DFT results

Task: estimate the LAK ΔSCF on r2SCAN geometries result for an In atom (with a share of the trapped electrons; neighbours O at 2.07, 2.10, 2.26 and 2.29 Å; nearest metal In at 2.83 Å; 1.98 Å from the defect) at an O vacancy holding one H (charge -1; as H on metal; the missing O was bonded to 2 In and 2 Zn; nearest metals In at 1.7 Å, In at 2.0 Å, Zn at 2.3 Å, Zn at 2.9 Å and Ga at 3.6 Å) in amorphous In-Ga-Zn oxide (In:Ga:Zn = 5:1:3) (remark: not checked against measurements; a learned potential made the glass; it may ionize in a larger cell; metals trap two of the electrons, and in HSE06 such forms are almost never as stable as charge +1; without the cell's charged background, about 0.2 eV higher per unit of positive charge).
Answer: In 3d binding energy relative to the average for indium in the defect-free film -0.56 eV

Task: estimate the r2SCAN+rVV10 result for a reorganized amorphous Ta$_{2}$O$_{5}$ surface with OH termination after HCl adsorption to a coverage of 1.6 nm⁻² (simulation cell with a 1.27 nm² cross-section parallel to the surface) (remark: one patch of a glass that a learned potential made; the starting surface has a lower form).
Answer: mean net atomic charge (Bader) of added H with 1 O neighbours 0.63 e and average H–O distance for added H with 1 bonded O neighbours 0.971 Å

Task: estimate the rev-vdW-DF2 result for the band of the antisymmetric C-H stretch of CH3 bonded to Si (the lower in wavenumber of 2 such; one mode per cell) at the reacting site after the step SiMe3(NMe2) → SiMe3* + NMe2* on bare (0001) facet of β-phase Si$_{3}$N$_{4}$ (cell covering 1.5 square nanometres) (remark: not checked against measurements; the product may have lower forms).
Answer: IR intensity per cell with the field normal to the surface 4.5 km/mol

Q: What does r2SCAN give for regular Ge–Ge bond near the Ge(001)/GeO$_{2}$ interface (in the germanium, 1.1 Å away from interface 1) (remark: one site in one model; shallow levels aren't counted)?
A: The charge state of lowest formation energy over the whole Ge band gap is 0.00 e.

Task: estimate the HSE06 on r2SCAN geometries result for an In atom (bonded to 5 O at 2.10 to 2.16 Å) in In-Zn-O in the amorphous phase (In:Zn at. ratio 2:1) (pristine, quenched model 7) (remark: such values missed their lab check, which had only other elements; a learned potential made the glass).
Answer: C_Q(¹¹⁵In) -135 MHz

Task: estimate the rev-vdW-DF2 result for HCO* → CH* + O* on the Al-terminated NiAl(100) surface.
Answer: length of the breaking C-O bond in the transition state 2.17 Å, TS imaginary mode frequency with a frozen slab (absolute value) 315 cm-1, Bader charge on the adsorbate in the transition state (net) -2.71 e and ZPE difference between transition state and initial state -0.06 eV

Q: What does HSE06 give for interstitial-type O defect near the boundary of non-crystalline HfO$_{2}$ on non-crystalline InGaZnO$_{4}$ (0.0 Å into the amorphous HfO2 from interface 1, bonded to 2 O at charge +2, bonded to 1 Ga + 1 Hf + 1 Zn at charge -2, Fermi level at the VBM of amorphous InGaZnO4, against O2 molecules) (remark: one site in one model; not checked against measurements)?
A: The formation energy of the +1 charge state is -0.62 eV.

Task: estimate the rev-vdW-DF2 result for RhO(CH2CHCH2) adsorbed on Rh(100) (remark: this method missed its lab check).
Answer: E$_{form}$ using solid Rh and CH$_{4}$, H$_{2}$O and H$_{2}$ gases as references 2.69 eV